First-principles data

## non-crystalline InGaZnO<sub>4</sub> formed by cooling at 270 kelvin per picosecond, Ga atom (bonded to 4 O and 1 H; to 4 O without the defect; 1.57 Å from the defect) at an O vacancy holding one H (charge -1; as H on metal; the missing O was bonded to 2 In and 1 Ga; nearest metals Ga at 1.6 Å, In at 2.1 Å, In at 2.7 Å, Ga at 3.5 Å and Ga at 3.6 Å)
HSE06 on r2SCAN geometries results
remark: such values missed their lab check; a learned potential made the glass; it may ionize in a larger cell; metals trap two of the electrons, and in HSE06 such forms are almost never as stable as charge +1
C_Q (e²qQ/h) of ⁷¹Ga: 27.4 MHz